First-principles data

Calculations on the oxidation of the Si–H bond in SiH₂(OH)-H by peracetic acid in aqueous solution (reactants plus 3 explicit H2O, etchant conc. 1 M, multistep oxidative route) with DLPNO-CCSD(T)/CBS//B3LYP-D4 plus ωB97M-V/SMD solvation (remark: this method missed its lab check) yield a ΔG(separated reactants → reactant complex) at 25 °C of 18.7 kJ mol⁻¹, a ΔG_TS1 vs. isolated reactants (Si–O bond making plus 2 H transfers, T = 25 °C) of 77.1 kJ mol⁻¹, a Gibbs free energy at 25 °C of adduct intermediate Int1 referenced to the infinitely separated reactants of 78.4 kJ mol⁻¹, a Gibbs free energy of the second intermediate (adduct) relative to the separated reactants at 25 °C of 36.1 kJ mol⁻¹, a Gibbs energy of the third transition state relative to the separated reactants (H-O forms, Si-H breaks, O-O breaks and 3 H transfers, 25 °C) of 93.0 kJ/mol and a Gibbs free energy of the product complex relative to the separated reactants at 25 °C of -436.0 kJ mol⁻¹. With LC-ωPBE-D3(BJ)/SMD//B3LYP-D4, we obtain for Ge–N bond cleavage in GeF₃-NH₂ (a cluster model of an oxidized germanium nitride surface) by HCl in aqueous solution (associative route in 1 M pre-associated etchant with 3 extra explicit solvent waters) (remark: this method missed its lab check) a ΔG(separated reactants → reactant complex) at 25 °C of 28.4 kJ mol⁻¹, a Gibbs free energy at 25 °C of adduct intermediate Int1 referenced to the infinitely separated reactants of -18.5 kJ mol⁻¹, a Gibbs free energy of the second intermediate (adduct) relative to the separated reactants at 25 °C of -47.5 kJ mol⁻¹, a relative Gibbs energy of the third transition state (Ge-O bond formation, 25 °C, separated reactants = 0) of -41.4 kJ mol⁻¹, a G(INT3, adduct) − G(separated reactants) at 25 °C of -87.9 kJ mol⁻¹ and a G(TS4) − G(separated reactants), Ge-N breaks, 3 H transfers, 25 °C of -0.2 kJ mol⁻¹. With LC-ωPBE-D3(BJ)/SMD//B3LYP-D4, we obtain for the cleavage of the Sc–N bond by H₃PO₄ in water for the ScCl₂(H₂O)-NHSc(OH)₂(H₂O) cluster model of ScN (1 M etchant, 3 more waters treated explicitly, bond from the metal to the incoming group forms first) (remark: this method missed its lab check; includes the metal's uptake of water; the metal may hold too few waters; forms with a further bridge, which can be much lower, were left out) a ΔG(separated reactants → reactant complex) at 25 °C of -120.1 kJ mol⁻¹, a Gibbs free energy of the first transition state (Sc-O bond formation) relative to the separated reactants at 25 °C of -107.9 kJ mol⁻¹, a ΔG(INT) relative to isolated reactants (bond unbroken, new metal-bound group other than H₂O, T = 25 °C) of -157.4 kJ mol⁻¹ and a Gibbs free energy of the product complex relative to the separated reactants at 25 °C of -204.0 kJ mol⁻¹. Calculations on In-O bond breaking by aqueous HF/H₃O⁺ etchant in the In(OH)₂(H₂O)-OSi(OH)₃ cluster model of In silicate (with 3 extra waters treated explicitly, 1 mol L⁻¹ preassembled etchant, metal first coordinates the incoming group) with LC-ωPBE-D3(BJ)/SMD//B3LYP-D4 (remark: this method missed its lab check; includes the metal's uptake of water; the metal may hold too few waters; forms with a further bridge, which can be much lower, were left out) yield a ΔG(separated reactants → reactant complex) at 25 °C of -91.3 kJ mol⁻¹, a Gibbs free energy of the first transition state (In-F bond formation) relative to the separated reactants at 25 °C of -64.9 kJ mol⁻¹, a ΔG for forming the first intermediate, with the bond unbroken and a new non-water ligand on the metal, from the separate reactants at 25 °C of -99.8 kJ mol⁻¹, a G(TS2, 2 H transfers) − G(separated reactants) at 25 °C of -77.0 kJ mol⁻¹, a Gibbs free energy change at 25 °C from the separated reactants to the second intermediate, with the bond intact and a new non-water ligand on the metal center of -77.8 kJ mol⁻¹ and a ΔG(separated reactants → In-O cleavage TS3) at 25 °C of -55.2 kJ mol⁻¹. Calculations on Si–O bond cleavage in Si(OH)₃-OAl(OH)₂(H₂O) (aluminum silicate cluster model) by HF₂⁻ in aqueous solution (1 M etchant, 3 more waters treated explicitly, associative channel) with r2SCAN-D4/SMD//B3LYP-D4 (remark: this method missed its lab check; includes the metal's uptake of water; the metal may hold too few waters; forms with a further bridge, which can be much lower, were left out) yield a ΔG(separated reactants → reactant complex) at 25 °C of -40.9 kJ mol⁻¹, a Gibbs free energy of the first transition state (Si-F bond formation) relative to the separated reactants at 25 °C of 7.6 kJ mol⁻¹ and a Gibbs free energy at 25 °C of adduct intermediate Int1 referenced to the infinitely separated reactants of 5.7 kJ mol⁻¹. With r2SCAN-D4/SMD//B3LYP-D4, we obtain for the aqueous reaction of H₃PO₄ with SiF₃–N(SiH₃)₂ (a molecular model of silicon nitride) to cleave the Si–N linkage (no additional explicit waters, 1 M etchant, associative pathway) (remark: this method missed its lab check) a ΔG(separated reactants → reactant complex) at 25 °C of 29.0 kJ mol⁻¹, a Gibbs free energy of the first transition state (Si-O bond formation) relative to the separated reactants at 25 °C of 32.3 kJ mol⁻¹, a Gibbs free energy at 25 °C of adduct intermediate Int1 referenced to the infinitely separated reactants of 25.3 kJ mol⁻¹, a Gibbs free energy of the second transition state (H transfer) relative to the separated reactants at 25 °C of 34.3 kJ mol⁻¹, a Gibbs free energy of the second intermediate (adduct) relative to the separated reactants at 25 °C of 13.4 kJ mol⁻¹ and a ΔG(separated reactants → Si-N cleavage TS3) at 25 °C of 23.7 kJ mol⁻¹. Calculations on the aqueous-phase reaction of OH⁻ and N(CH₃)₄⁺ with the silicon cluster model SiF₃-SiH₃ that breaks the Si–Si bond (associative route in 1 M pre-associated etchant with 3 extra explicit solvent waters) with ωB97M-V/SMD//B3LYP-D4 (remark: this method missed its lab check) yield a ΔG(separated reactants → reactant complex) at 25 °C of 28.1 kJ mol⁻¹, a Gibbs free energy at 25 °C of adduct intermediate Int1 referenced to the infinitely separated reactants of -77.6 kJ mol⁻¹, a ΔG‡ of TS2 (Si–Si scission, 25 °C) measured from the separated reactants of -2.0 kJ mol⁻¹, a ΔG of the second intermediate vs. separated reactants (bond broken, new group bound to the center, 25 °C) of -24.2 kJ mol⁻¹, a free energy of the third transition state (2 hydrogen transfers) relative to the isolated reactants at 25 °C of -12.9 kJ mol⁻¹ and a Gibbs free energy of the product complex relative to the separated reactants at 25 °C of -190.2 kJ mol⁻¹. Calculations on aqueous-phase Zr–O bond breaking by the OH⁻ anion in zirconium silicate modeled by the ZrF₃-OSi(OH)₃ cluster (3 additional explicit water molecules, 1 M etchant, hydrolysis) with ωB97M-V/SMD//B3LYP-D4 (remark: this method missed its lab check; includes the metal's uptake of water; the metal may hold too few waters; forms with a further bridge, which can be much lower, were left out) yield a ΔG(separated reactants → reactant complex) at 25 °C of -129.9 kJ mol⁻¹, a free energy change from the separate reactants to the Zr-O bond-breaking transition state at 25 °C of -83.5 kJ mol⁻¹ and a Gibbs free energy of the product complex relative to the separated reactants at 25 °C of -108.3 kJ mol⁻¹. Calculations on Ge–O bond cleavage by aqueous F⁻ in Ge(OH)₃-OSiH₃ (a cluster model of SiGe oxide) (no additional explicit waters, 1 M etchant, associative pathway) with PBE0-D3(BJ)/SMD//B3LYP-D4 (remark: this method missed its lab check; with so few waters the separated reactants lie too high, so the etchant seems too reactive) yield a ΔG(separated reactants → reactant complex) at 25 °C of -40.9 kJ mol⁻¹, a Gibbs free energy of the first transition state (Ge-F bond formation) relative to the separated reactants at 25 °C of -27.7 kJ mol⁻¹, a ΔG(separated reactants → intermediate adduct) at 25 °C of -71.2 kJ mol⁻¹, a G_rel(TS2) at 25 °C (Ge–O bond rupture, isolated reactants = 0) of -6.9 kJ mol⁻¹ and a Gibbs free energy of the product complex relative to the separated reactants at 25 °C of -26.3 kJ mol⁻¹. With PBE0-D3(BJ)/SMD//B3LYP-D4, we obtain for the Si–Si cleavage step in silicon wet etching by aqueous HF with H₃O⁺ (cluster model Si(SiH₃)₃-SiH₃) (3 additional explicit water molecules, 1 M preassociated etchant, direct pathway without adduct formation) (remark: this method missed its lab check) a ΔG(separated reactants → reactant complex) at 25 °C of 30.9 kJ mol⁻¹, a Gibbs free energy of the transition state (Si–F formation, Si–Si cleavage and 3 H transfers) relative to the separated reactants at 25 °C of 178.2 kJ mol⁻¹ and a Gibbs free energy of the product complex relative to the separated reactants at 25 °C of -3.3 kJ mol⁻¹. With PBE0-D3(BJ)/SMD//B3LYP-D4, we obtain for the Si(GeH₃)₃-H cluster modelling SiGe, with its Si-H bond oxidized by H₂O₂ + F⁻ in aqueous solution (stepwise oxidation mechanism, with 3 additional explicit waters, etchant as a preformed complex at 1 M) (remark: this method missed its lab check) a ΔG(separated reactants → reactant complex) at 25 °C of 21.9 kJ mol⁻¹, a Gibbs free energy of the first transition state (Si-F bond formation) relative to the separated reactants at 25 °C of 62.1 kJ mol⁻¹, a ΔG(separated reactants → intermediate adduct) at 25 °C of 50.6 kJ mol⁻¹, a Gibbs free energy of TS2 (H–O formation, Si–H and O–O cleavage, H transfer) relative to the separated reactants at 25 °C of 118.8 kJ mol⁻¹ and a Gibbs free energy of the product complex relative to the separated reactants at 25 °C of -381.5 kJ mol⁻¹. Calculations on the aqueous oxidation of the Si-Ge bond of SiF3-Ge(SiH3)3 (a cluster model of SiGe) by peracetic acid (3 further explicit waters, etchant at 1 mol/L, multistep oxidation) with PBE0-D3(BJ)/SMD//B3LYP-D4 (remark: this method missed its lab check) yield a ΔG(separated reactants → reactant complex) at 25 °C of 30.4 kJ mol⁻¹, a relative Gibbs energy of TS1 (Si-O bond forming and H transfer, 25 °C, separated reactants taken as zero) of 32.5 kJ mol⁻¹, a Gibbs free energy at 25 °C of adduct intermediate Int1 referenced to the infinitely separated reactants of 21.5 kJ mol⁻¹, a ΔG‡(TS2) with respect to the separated reactants for Si–O bond formation at 25 °C of 46.2 kJ mol⁻¹, a Gibbs free energy of the second intermediate (adduct) relative to the separated reactants at 25 °C of 20.4 kJ mol⁻¹ and a Gibbs energy of the third transition state relative to the separated reactants (Ge-O forms, Si-Ge breaks and O-O breaks, 25 °C) of 33.4 kJ/mol. With ωB97M-V/C-PCM//B3LYP-D4, we obtain for HF₂⁻-induced splitting of Si(OH)₂F-GeH₃ (SiGe model cluster) at its Si–Ge bond under aqueous conditions (1 M etchant, 3 more waters treated explicitly, associative channel) (remark: this method missed its lab check) a ΔG(separated reactants → reactant complex) at 25 °C of 10.8 kJ mol⁻¹, a Gibbs free energy of the first transition state (Si-F bond formation) relative to the separated reactants at 25 °C of 30.4 kJ mol⁻¹, a Gibbs free energy at 25 °C of adduct intermediate Int1 referenced to the infinitely separated reactants of 6.6 kJ mol⁻¹, a G_rel(TS2) at 25 °C (Si–Ge bond rupture, isolated reactants = 0) of 36.5 kJ mol⁻¹, a ΔG of the second intermediate vs. separated reactants (bond broken, new group bound to the center, 25 °C) of 9.0 kJ mol⁻¹ and a free energy of the third transition state (3 hydrogen transfers) relative to the isolated reactants at 25 °C of 17.0 kJ mol⁻¹. Calculations on the aqueous cleavage of the Si-Si bond of SiH-Si at a corner of a ten-atom cage cut from silicon and capped with H, as on a (111) face (a cluster model of silicon) by acid hydrolysis with H3O⁺ (3 further explicit waters, etchant at 1 mol/L, direct path with no adduct) with ωB97M-V/C-PCM//B3LYP-D4 (remark: this method missed its lab check; probably too high, as the hydronium must stay beside the bond) yield a ΔG(separated reactants → reactant complex) at 25 °C of 43.6 kJ mol⁻¹, a relative free energy of the transition state with respect to the separated reactants, Si-O forms, Si-Si breaks and H transfers, 25 °C of 204.3 kJ mol⁻¹ and a Gibbs free energy of the product complex relative to the separated reactants at 25 °C of 14.7 kJ mol⁻¹. With ωB97M-V/C-PCM//B3LYP-D4, we obtain for Si-F bond breaking on halogen-etched silicon with H2O as the attacking species (Si(SiH₃)₃-F cluster, aq.) (associative pathway in pure water, 4 extra explicit H2O) (remark: this method missed its lab check) a ΔG(separated reactants → reactant complex) at 25 °C of 28.8 kJ mol⁻¹, a Gibbs free energy at 25 °C of adduct intermediate Int1 referenced to the infinitely separated reactants of 35.9 kJ mol⁻¹, a Gibbs free energy of the second intermediate (adduct) relative to the separated reactants at 25 °C of 89.4 kJ mol⁻¹ and a Gibbs free energy of the product complex relative to the separated reactants at 25 °C of 37.8 kJ mol⁻¹. Calculations on Si-N scission by HO₂⁻(aq) (no O-O scission in the anion, SiCN modeled as the cluster Si(CH₂SiH₃)(OH)₂-NHSiH₃) (1 M etchant, 3 more waters treated explicitly, associative channel) with PBE0-D3(BJ)/SMD//B3LYP-D4 (remark: this method missed its lab check) yield a ΔG(separated reactants → reactant complex) at 25 °C of -13.2 kJ mol⁻¹, a Gibbs free energy of the first transition state (Si-O bond formation) relative to the separated reactants at 25 °C of 34.8 kJ mol⁻¹, a Gibbs free energy at 25 °C of adduct intermediate Int1 referenced to the infinitely separated reactants of 24.7 kJ mol⁻¹, a Gibbs free energy of the second transition state (H transfer) relative to the separated reactants at 25 °C of 47.6 kJ mol⁻¹, a Gibbs free energy of the second intermediate (adduct) relative to the separated reactants at 25 °C of 33.1 kJ mol⁻¹ and a free energy of the third transition state (Si-N bond breaking with hydrogen transfer) with respect to the isolated reactants at 25 °C of 36.2 kJ mol⁻¹. With LC-ωPBE-D3(BJ)/SMD//B3LYP-D4, we obtain for the aqueous cleavage of the Ge-O bond of Ge(OH)3-OSiH3 (a cluster model of SiGe's oxide) by water (1 further explicit water, in pure water, associative path) (remark: this method missed its lab check) a ΔG(separated reactants → reactant complex) at 25 °C of 18.1 kJ mol⁻¹, a ΔG(separated reactants → intermediate adduct) at 25 °C of 37.4 kJ mol⁻¹, a relative Gibbs energy of TS2 at 25 °C (Ge-O cleavage and 2 H transfers, separated reactants set to zero) of 82.2 kJ mol⁻¹ and a Gibbs free energy of the product complex relative to the separated reactants at 25 °C of 29.2 kJ mol⁻¹. Calculations on the aqueous cleavage of the Si-O bond of Si(OH)2-O in the ring Si(OH)2O(SiH2O)2 (a cluster model of strained SiO2) by two HF (associative route in 1 M pre-associated etchant with 3 extra explicit solvent waters) with ωB97M-V/SMD//B3LYP-D4 (remark: this method missed its lab check) yield a ΔG(separated reactants → reactant complex) at 25 °C of 27.4 kJ mol⁻¹, a Gibbs free energy of the first transition state (Si-F bond formation) relative to the separated reactants at 25 °C of 52.4 kJ mol⁻¹, a ΔG(separated reactants → intermediate adduct) at 25 °C of 45.0 kJ mol⁻¹, a relative Gibbs energy of TS2 at 25 °C (Si-O cleavage and 3 H transfers, separated reactants set to zero) of 53.4 kJ mol⁻¹ and a Gibbs free energy of the product complex relative to the separated reactants at 25 °C of 1.2 kJ mol⁻¹. With DLPNO-CCSD(T)/CBS//B3LYP-D4 plus ωB97M-V/SMD solvation, we obtain for the aqueous cleavage of the Si-C bond of Si(OH)2-CH2 in the ring Si(OH)2CH2(SiH2CH2) (a cluster model of SiC or SiCO) by OH⁻ (1 M etchant, 3 more waters treated explicitly, associative channel) (remark: this method missed its lab check) a ΔG(separated reactants → reactant complex) at 25 °C of -2.8 kJ mol⁻¹, a Gibbs free energy of the first transition state (Si-O bond formation) relative to the separated reactants at 25 °C of 47.8 kJ mol⁻¹, a ΔG(separated reactants → intermediate adduct) at 25 °C of 24.8 kJ mol⁻¹, a Gibbs free energy change ΔG on going from the separated reactants to the second TS (Si–C scission and hydrogen transfer) at 25 °C of 39.8 kJ mol⁻¹ and a Gibbs free energy of the product complex relative to the separated reactants at 25 °C of -167.6 kJ mol⁻¹. Calculations on Si-N scission by HF with H₃PO₄ (aqueous, SiCN modeled as the cluster Si(CH₃)₂(NH₂)-NHSiH₃) (associative route in 1 M pre-associated etchant with 3 extra explicit solvent waters) with ωB97M-V/SMD//B3LYP-D4 (remark: this method missed its lab check) yield a ΔG(separated reactants → reactant complex) at 25 °C of -25.4 kJ mol⁻¹, a relative Gibbs energy of TS1 (Si-F bond forming and H transfer, 25 °C, separated reactants taken as zero) of 3.8 kJ mol⁻¹, a Gibbs free energy at 25 °C of adduct intermediate Int1 referenced to the infinitely separated reactants of -22.0 kJ mol⁻¹, a Gibbs free energy of the second intermediate (adduct) relative to the separated reactants at 25 °C of -44.9 kJ mol⁻¹ and a Gibbs free energy of the product complex relative to the separated reactants at 25 °C of -52.2 kJ mol⁻¹. With ωB97M-V/SMD//B3LYP-D4, we obtain for aq. Br₂ oxidation of Al(OH)₂(H₂O)-PH₂ (Al-P bond, AlP cluster model) (reactants plus 3 explicit H2O, etchant conc. 1 M, multistep oxidative route) (remark: this method missed its lab check; includes the metal's uptake of water; the metal may hold too few waters) a ΔG(separated reactants → reactant complex) at 25 °C of 4.3 kJ mol⁻¹, a Gibbs energy of the intermediate relative to the separated reactants (with the bond whole and no new group other than water on the metal after the oxidant has split, 25 °C) of -198.7 kJ/mol and a Gibbs free energy of the product complex relative to the separated reactants at 25 °C of -345.5 kJ mol⁻¹. Calculations on the aqueous cleavage of the Sn-O bond of Sn(OH)F2-OSn(OH)3 (a cluster model of SnO2) by OH⁻ (3 further explicit waters, etchant at 1 mol/L, hydrolysis) with r2SCAN-D4/SMD//B3LYP-D4 (remark: this method missed its lab check; includes the metal's uptake of water; the metal may hold too few waters; forms with a further bridge, which can be much lower, were left out) yield a ΔG(separated reactants → reactant complex) at 25 °C of -222.1 kJ mol⁻¹, a free energy change from the separate reactants to the Sn-O bond-breaking transition state at 25 °C of -165.4 kJ mol⁻¹ and a Gibbs free energy of the product complex relative to the separated reactants at 25 °C of -178.1 kJ mol⁻¹. With PBE0-D3(BJ)/SMD//B3LYP-D4, we obtain for cleavage of the Si-C bond in SiF₃-CH₂OH by aqueous F⁻, a cluster model for as-deposited and plasma-treated low-k dielectrics (1 M etchant, 3 more waters treated explicitly, associative channel) (remark: this method missed its lab check) a ΔG(separated reactants → reactant complex) at 25 °C of 26.7 kJ mol⁻¹, a Gibbs free energy at 25 °C of adduct intermediate Int1 referenced to the infinitely separated reactants of -24.9 kJ mol⁻¹, a ΔG‡(TS2) with respect to the separated reactants for Si–O bond formation at 25 °C of 2.5 kJ mol⁻¹, a Gibbs free energy of the second intermediate (adduct) relative to the separated reactants at 25 °C of -0.4 kJ mol⁻¹, a TS3 Gibbs energy relative to the separated reactants at 25 °C (Si-C breaks, H transfers) of 95.6 kJ mol⁻¹ and a Gibbs free energy of the product complex relative to the separated reactants at 25 °C of -128.4 kJ mol⁻¹. Calculations on Si–Ge bond cleavage in Si(GeH₃)₃-GeH₃ (a cluster model of SiGe) by HF together with H₃O⁺ in aqueous solution (3 additional explicit water molecules, 1 M preassociated etchant, direct pathway without adduct formation) with r2SCAN-D4/SMD//B3LYP-D4 (remark: this method missed its lab check) yield a ΔG(separated reactants → reactant complex) at 25 °C of 31.4 kJ mol⁻¹, a Gibbs energy of activation Δ‡G with respect to the separate reactants (Si-F forms as Si-Ge breaks, transfer of 3 H, T = 25 °C) of 150.8 kJ mol⁻¹ and a Gibbs free energy of the product complex relative to the separated reactants at 25 °C of -8.0 kJ mol⁻¹. With PBE0-D3(BJ)/SMD//B3LYP-D4, we obtain for H₃O⁺-mediated Si–O bond hydrolysis in Si(OSiH₃)(OH)₂–OSiH₃ (SiO₂ cluster model) in aqueous solution (1 M etchant, 6 more waters treated explicitly, associative channel) (remark: this method missed its lab check; probably too high, as the hydronium must stay beside the bond) a ΔG(separated reactants → reactant complex) at 25 °C of 12.7 kJ mol⁻¹, a Gibbs free energy at 25 °C of adduct intermediate Int1 referenced to the infinitely separated reactants of 72.3 kJ mol⁻¹, a Gibbs free energy of the second transition state (H transfer) relative to the separated reactants at 25 °C of 81.1 kJ mol⁻¹, a Gibbs free energy of the second intermediate (adduct) relative to the separated reactants at 25 °C of 81.6 kJ mol⁻¹ and a Gibbs free energy of the product complex relative to the separated reactants at 25 °C of 30.5 kJ mol⁻¹. Calculations on the oxidation of the Ge–Si bond in GeH₂(OH)-SiH₃ (a cluster model of SiGe) by aqueous H₂O₂ in the presence of HF (stepwise oxidation mechanism, with 3 additional explicit waters, etchant as a preformed complex at 1 M) with LC-ωPBE-D3(BJ)/SMD//B3LYP-D4 (remark: this method missed its lab check) yield a ΔG(separated reactants → reactant complex) at 25 °C of 16.4 kJ mol⁻¹, a Gibbs free energy of the intermediate (bond intact) relative to the separated reactants at 25 °C of 37.6 kJ mol⁻¹, a Gibbs energy of the second transition state relative to the separated reactants (Ge-O forms, Si-O forms, Ge-Si breaks, O-O breaks and 2 H transfers, 25 °C) of 119.1 kJ/mol and a Gibbs free energy of the product complex relative to the separated reactants at 25 °C of -434.3 kJ mol⁻¹. Calculations on HF-induced scission of the Si–O linkage of Si(OH)₃-OH in the aqueous phase (1 M etchant, 6 more waters treated explicitly, associative channel) with ωB97M-V/SMD//B3LYP-D4 (remark: this method missed its lab check) yield a ΔG(separated reactants → reactant complex) at 25 °C of 15.3 kJ mol⁻¹, a Gibbs free energy of the first transition state (Si-F bond formation) relative to the separated reactants at 25 °C of 57.7 kJ mol⁻¹, a Gibbs free energy at 25 °C of adduct intermediate Int1 referenced to the infinitely separated reactants of 37.9 kJ mol⁻¹, a Gibbs free energy of the second intermediate (adduct) relative to the separated reactants at 25 °C of 19.5 kJ mol⁻¹, a ΔG(separated reactants → Si-O cleavage TS3) at 25 °C of 22.7 kJ mol⁻¹ and a Gibbs free energy of the product complex relative to the separated reactants at 25 °C of -3.4 kJ mol⁻¹. Calculations on the aqueous cleavage of the Si-O bond of Si(OSiH3)(OH)F-OSiH3 (a cluster model of SiO2) by H2PO4⁻ (3 further explicit waters, etchant at 1 mol/L, associative path) with ωB97M-V/SMD//B3LYP-D4 (remark: this method missed its lab check) yield a ΔG(separated reactants → reactant complex) at 25 °C of -1.7 kJ mol⁻¹, a Gibbs free energy of the first transition state (Si-O bond formation) relative to the separated reactants at 25 °C of 18.5 kJ mol⁻¹, a ΔG(separated reactants → intermediate adduct) at 25 °C of 11.4 kJ mol⁻¹, a Gibbs free energy ΔG at 25 °C of the second transition state, in which the Si–O bond breaks and H is transferred, referenced to infinitely separated reactants of 38.1 kJ mol⁻¹ and a Gibbs free energy of the product complex relative to the separated reactants at 25 °C of 17.7 kJ mol⁻¹. Calculations on the aqueous cleavage of the Ga-O bond of Ga(OH)2(H2O)-OZn(OH)(H2O)2 (a cluster model of an oxide of In, Ga, Zn or Sn, such as IGZO or ITO) by H2O2 (keeping its O-O bond) (1 M etchant, 3 more waters treated explicitly, bond from the metal to the incoming group forms first) with ωB97M-V/SMD//B3LYP-D4 (remark: this method missed its lab check; includes the metal's uptake of water; the metal may hold too few waters; forms with a further bridge, which can be much lower, were left out) yield a ΔG(separated reactants → reactant complex) at 25 °C of -10.1 kJ mol⁻¹, a relative Gibbs energy of TS1 (Ga-O bond forming and H transfer, 25 °C, separated reactants taken as zero) of 4.5 kJ mol⁻¹, a ΔG(INT) relative to isolated reactants (bond unbroken, new metal-bound group other than H₂O, T = 25 °C) of 0.9 kJ mol⁻¹ and a G_rel(TS2) at 25 °C (Ga–O bond rupture, isolated reactants = 0) of 26.2 kJ mol⁻¹. With ωB97M-V/SMD//B3LYP-D4, we obtain for the aqueous cleavage of the Ta-O bond of TaO(OH)2-OTaO(OH)2 (a cluster model of Ta2O5) by OH⁻ (no further explicit waters, etchant at 1 mol/L, hydrolysis) (remark: this method missed its lab check; includes the metal's uptake of water; the metal may hold too few waters; with so few waters the separated reactants lie too high, so the etchant seems too reactive; forms with a further bridge, which can be much lower, were left out) a ΔG(separated reactants → reactant complex) at 25 °C of -124.5 kJ mol⁻¹ and a Gibbs free energy of the product complex relative to the separated reactants at 25 °C of -56.0 kJ mol⁻¹. Calculations on hydrolysis of the Si–O bond in the SiO₂ cluster model Si(OH)₂F-OSi(OH)₃ by H2O in aqueous solution (associative pathway in pure water, 6 extra explicit H2O) with ωB97M-V/C-PCM//B3LYP-D4 (remark: this method missed its lab check) yield a ΔG(separated reactants → reactant complex) at 25 °C of -3.5 kJ mol⁻¹, a Gibbs free energy of the first transition state (Si-O bond formation) relative to the separated reactants at 25 °C of 30.1 kJ mol⁻¹, a Gibbs free energy at 25 °C of adduct intermediate Int1 referenced to the infinitely separated reactants of 29.8 kJ mol⁻¹, a Gibbs free energy of the second intermediate (adduct) relative to the separated reactants at 25 °C of 38.3 kJ mol⁻¹, a ΔG(TS3, H transfer) vs. separated reactants at 25 °C of 45.3 kJ mol⁻¹ and a G(INT3, adduct) − G(separated reactants) at 25 °C of 41.1 kJ mol⁻¹. With ωB97M-V/C-PCM//B3LYP-D4, we obtain for OH⁻-induced splitting of ScCl₂(H₂O)-OSc(OH)₂(H₂O) (Sc₂O₃ model cluster) at its Sc–O bond under aqueous conditions (3 additional explicit water molecules, 1 M etchant, hydrolysis) (remark: this method missed its lab check; includes the metal's uptake of water; the metal may hold too few waters; forms with a further bridge, which can be much lower, were left out) a ΔG(separated reactants → reactant complex) at 25 °C of -192.4 kJ mol⁻¹, a free energy change from the separate reactants to the Sc-O bond-breaking transition state at 25 °C of -134.1 kJ mol⁻¹ and a Gibbs free energy of the product complex relative to the separated reactants at 25 °C of -153.2 kJ mol⁻¹.